harmonic transition-state theory on rev-vdW-DF2 run on the reaction CH3N(CH)CH3* + O* → CH3N(C)CH3* + OH* on Ru(0001) (remark: this method missed its lab check on barriers) finished: log10 of the forward rate constant in s⁻¹ (200 °C, per site at unit coverages) = 1.7, log10 of the forward rate constant in s⁻¹ (300 °C, per site at unit coverages) = 3.8, log10 of the forward rate constant in s⁻¹ (400 °C, per site at unit coverages) = 5.3, log10 of the backward rate constant in s⁻¹ (300 °C, per site at unit coverages) = 3.4
harmonic transition-state theory on optB88-vdW//rev-vdW-DF2 run on the reaction MoO(CH3)Cl* → Mo(CH3)Cl* + O* on Mo(110) (remark: the same calculation in rev-vdW-DF2 missed its lab check on barriers) finished: log10 of the forward rate constant in s⁻¹ (200 °C) = 10.8, log10 of the forward rate constant in s⁻¹ (300 °C) = 11.2, log10 of the forward rate constant in s⁻¹ (400 °C) = 11.6, log10 of the backward rate constant in s⁻¹ (300 °C, per site at unit coverages) = 4.4